DFT results

Crystal	Space group	Method	ΔE_g (smallest vertical gap minus band gap, HSE06 with SOC) [eV]	HSE06 band gap reduction due to spin-orbit coupling [eV]
lutetium cadmium sulfide (Lu2Cd3S6)	#12	HSE06 with spin-orbit coupling	0.00	0.00
lithium calcium nitride (LiCaN)	#62	HSE06 with spin-orbit coupling	0.00	0.00
Cs3Ag3Bi2	R-3m	HSE06 with spin-orbit coupling	0.33	0.24
γ-cesium tin bromide	-	HSE06 with spin-orbit coupling	0.00	0.32
thallium indium disulfide (TlInS2)	#122	HSE06 with spin-orbit coupling	0.27	0.25
lithium hexafluoroaurate (LiAuF6)	#148	HSE06 with spin-orbit coupling	0.01	-0.01
potassium thallium telluride (KTlTe2)	#140	HSE06 with spin-orbit coupling	0.53	0.17
YTOS (Y2Ti2O5S2)	#139	HSE06 with spin-orbit coupling	0.00	0.05
strontium bismuth telluride (SrBi2Te4)	#166	HSE06 with spin-orbit coupling	0.00	1.01
cesium silver phosphide (Cs3Ag3P2)	#166	HSE06 with spin-orbit coupling	0.00	0.01
stannite-type CZTS	-	HSE06 with spin-orbit coupling	0.00	0.01
Ra2AcSbO6	#148	HSE06 with spin-orbit coupling	0.38	0.23
copper platinum chloride (Cu2PtCl6)	#148	HSE06 with spin-orbit coupling	0.18	0.02
sodium bismuth telluride (NaBiTe2)	#166	HSE06 with spin-orbit coupling	0.10	0.88
TlCu2InSe4	I-42m	HSE06 with spin-orbit coupling	0.00	0.08
potassium bismuth oxide (KBiO2)	#15	HSE06 with spin-orbit coupling	0.00	0.04
barium mercury oxide (BaHgO2)	#166	HSE06 with spin-orbit coupling	0.00	0.08
rubidium thallium aluminum fluoride (Rb2TlAlF6)	#216	HSE06 with spin-orbit coupling	0.00	0.53
wurtzite zinc sulfide	-	HSE06 with spin-orbit coupling	0.00	0.03
cubic perovskite rubidium lead trichloride	-	HSE06 with spin-orbit coupling	0.00	1.31
silver tantalate (AgTaO3)	#167	HSE06 with spin-orbit coupling	0.01	0.05
thallium tantalum selenide (Tl3TaSe4)	#217	HSE06 with spin-orbit coupling	0.11	0.43
aleksite (PbBi2Te2S2)	-	HSE06 with spin-orbit coupling	0.00	0.56
BiSiS3	P21/c	HSE06 with spin-orbit coupling	0.09	0.36
antimony sulfoiodide (SbSI)	#62	HSE06 with spin-orbit coupling	0.16	0.24
silver gold bromide (AgAuBr4)	#14	HSE06 with spin-orbit coupling	0.17	-0.02
cubic zinc telluride	-	HSE06 with spin-orbit coupling	0.00	0.31
rhombohedral bismuth telluride	#166	HSE06 with spin-orbit coupling	0.11	0.77
CuAlGeS4	#74	HSE06 with spin-orbit coupling	0.08	0.00
K2AuSb	Cmcm	HSE06 with spin-orbit coupling	0.12	0.08
CuSi2P3	#144	HSE06 with spin-orbit coupling	0.34	0.00
rubidium silver tantalum sulfide (Rb2AgTaS4)	#70	HSE06 with spin-orbit coupling	0.00	0.01